First-principles data

At the r2SCAN+rVV10 level, the reaction Sr-O + NH3 → Sr-NH2 + H-O of one molecule with one Sr-O bond in amorphous SrTiO3 (at one 2.5 Å bond picked as typical, with the attacked Sr bonded to 8 O, and the leaving O to 1 Ti and 3 Sr at angles of 94°, 106° and 114° to the bond, at the transition state) (remark: a learned potential made the glass; other bonds change too) shows a Bader charge of the attacked Sr of 1.61 e, a Bader charge of the leaving O of -1.31 e, a Bader charge of the molecule's N of -1.44 e and a Bader charge of the transferred H of 0.60 e.